Calculated properties

We ran r2SCAN, with faces that a learned potential relaxed and DFT didn't on ZrSnTe in P4/nmm, No. 129 (face: (0 0 1)) and found that its formation energy of a 5 nm nanoparticle from MLIP-relaxed slabs (no DFT relaxation) is -0.601 eV/atom.
When MnGaGe in P4/nmm, No. 129 is calculated with r2SCAN, with faces that a learned potential relaxed and DFT didn't, the formation energy of a 5 nm nanoparticle from MLIP-relaxed slabs (no DFT relaxation) is 0.051 eV/atom.